Crystal, Space group, Case, Functional, Result
Ni7LuO12, Im-3, -, PBEsol+DMFT, largest lasting moment of a d shell in the paramagnet 1.120 μB; largest instantaneous moment of a d shell 1.436 μB
Al3Co6MoHf2, P4/mmm, "+3.6% biaxial strain parallel to (001), zero out-of-plane strain", PBEsol+DMFT, largest lasting moment of a d shell in the paramagnet 0.781 μB; largest instantaneous moment of a d shell 1.830 μB; mass enhancement of the quasiparticles 1.912
VNb3O6, P6322, -, PBEsol+DMFT, largest lasting moment of a d shell in the paramagnet 2.225 μB; largest instantaneous moment of a d shell 2.455 μB; mass enhancement of the quasiparticles 1.141
MnLaSbO6, P312, "+2% biaxial strain parallel to (0001), zero out-of-plane strain", PBEsol+DMFT, largest lasting moment of a d shell in the paramagnet 2.997 μB; largest instantaneous moment of a d shell 3.194 μB